## WI⁺ formation from gas-phase WI2 (e⁻ + WI2 → WI⁺ + I + 2e⁻)
ωB97M-V//ωB97X-D3(BJ) results
remark: not checked against measurements; includes a large, rough spin-orbit shift
thermochemical threshold at 0 K: 10.75 eV

## the gas-phase ion-pair formation e⁻ + ScH(vinyl)2 → Sc(vinyl)2⁺ + H⁻ + e⁻
PBE0-D3(BJ)//ωB97X-D3(BJ) results
remark: not checked against measurements
thermochemical threshold at 0 K: 7.97 eV